DFT results

r²SCAN run on Co5Pt2 (space group C2/m, #12) finished: density of states N(E) averaged over approximately EF ± 0.2 eV = 0.831 states/eV per atom, degree of spin polarisation around EF = -68.07 %, maximum spin magnetic moment on a single atom = 1.983 μ_B
HSE run on NbMo2Te6 (space group C2/m, #12) (remark: doubtful) finished: density of states N(E) averaged over approximately EF ± 0.2 eV = 0.175 states/eV per atom
v2-sregTM run on Cu2Al5 (space group I4/mmm, #139), biaxially strained by -1.5% in the (100) plane finished: density of states N(E) averaged over approximately EF ± 0.2 eV = 0.358 states/eV per atom
rMS-RPBEl run on Co4PtNi4 (space group I4/mmm, #139) finished: density of states N(E) averaged over approximately EF ± 0.2 eV = 0.847 states/eV per atom, degree of spin polarisation around EF = -62.63 %, maximum spin magnetic moment on a single atom = 1.903 μ_B
HSE run on Ti4CoCu3 (space group I4mm, #107) finished: density of states N(E) averaged over approximately EF ± 0.2 eV = 0.529 states/eV per atom
GGA-PBEsol run on LiLaPd (space group P-62m, #189), lattice parameters set to MgLaPd values finished: density of states N(E) averaged over approximately EF ± 0.2 eV = 0.609 states/eV per atom
LDA run on BaNi2Ga5 (space group Immm, #71) finished: density of states N(E) averaged over approximately EF ± 0.2 eV = 0.337 states/eV per atom
HSE run on Ca3LaPd4 (space group P4/mmm, #123) finished: density of states N(E) averaged over approximately EF ± 0.2 eV = 0.303 states/eV per atom